First-principles data

formula; system; functional; remark; log10 of the uptake rate on Cu(111) over that on SiO2 (150 °C); log10 of the uptake rate on Cu(111) over that on SiO2 (250 °C); log10 of the uptake rate on Cu(111) over that on SiO2 (350 °C)
bare Cu(111) versus amorphous SiO2 with 4.1 OH per nm²; "initial uptake of (cyclopentadienyl)tris(dimethylamido)hafnium after the inhibitor diethyl sulfide (100 Pa; a layer with a one-molecule gap in each cell wherever it stays), precursor at 10 Pa"; transition-state theory on rev-vdW-DF2//r²SCAN+rVV10 (no better than guessing on published processes); "this method missed its lab check on sticking probabilities; first steps on ideal surfaces, not a film's selectivity; one patch of a glass that a learned potential made; the slab has a lower form; this approach missed its lab check on selectivity; uptake on Cu(111) is rough"; -1.6; -2.5; -3.1